We ran HSE06 on spinel magnesium indium selenide and found that its theoretical max. energy gap near EF is 1.825 eV and its theoretical HOMO-LUMO gap is 1.825 eV.
When Ta substituting for Nb in VNbO4 (Pmma) (1 in 4) is calculated with PBE0 (remark: doubtful), the theoretical max. energy gap near EF is 2.391 eV.
When neutral V_Se (site 2 of 5) in Cd3 S1 Se5 Zn3 (P3m1) (36-atom simulation cell) is calculated with DD-RSH-CAM (remark: doubtful), the theoretical max. energy gap near EF is 1.861 eV.
When Sb_Zr in barium zirconium oxide (R-3c) (1 in every 6 substituted) is calculated with DSH, the theoretical max. energy gap near EF is 3.420 eV, the theoretical HOMO-LUMO gap is 2.084 eV, the net spin magnetisation per cell is 1 Bohr magnetons and the maximum atom-resolved spin moment is 0.231 Bohr magnetons. Measurements on undoped BaZrO3 (cubic perovskite, Pm-3m) find a band gap of 5.3 eV.